VNi2Pd (space group No. 139) by r²SCAN => real part ε_1 of the complex permittivity for 633 nm light -0.64, imaginary relative permittivity (2nk) at 633 nm 54